Compound, System, Functional, Remark, Result
reaction dmbd* → CH3C(CH)C(CH2)CH3* + H* on Ru(10-11), "dmbd: 2,3-dimethylbutadiene", optB88-vdW//rev-vdW-DF2, not checked against measurements, reaction energy with each species adsorbed separately -0.27 eV
bare Mo(110) surface, "reaction Mo(NtBu)2(NMe2)2 → Mo(NtBu)(NMe2)2* + NtBu* (Mo(NtBu)2(NMe2)2 = bis(tert-butylimido)bis(dimethylamido)molybdenum) at a full inhibitor layer of acetic acid (bound by AcOH → C2H3O* + O* + ½ H2; 3.9 per nm²), less one molecule per cell,, simulation cell cross-section 1.54 nm²", optB88-vdW//r2SCAN+rVV10, "not checked against measurements; the inhibitors move aside, over an unknown barrier", ΔE_r for forming the adsorbed products from the non-interacting reactants -1.47 eV